DFT results

Q: What does DFT-r2SCAN give for tetragonal TaWC2 (space group P4/mmm) (+2.4% (001) biaxial strain)?
A: The calculated band gap is 0.0 eV.

Task: estimate the HSE06@PBE result for NaAgClBr (space group R3m) (+1.5% biaxial strain in the (0001) plane).
Answer: calculated band gap 3.6 eV

Q: What does LAK give for tetragonal Mn2GaAlSn2 (space group P4mm) (AFM, alternating (100) planes)?
A: The calculated band gap is 0.0 eV.

Task: estimate the PBEsol+D3(BJ) result for trigonal ordered In0.5Al0.5Sb (space group P3m1).
Answer: calculated band gap 0.4 eV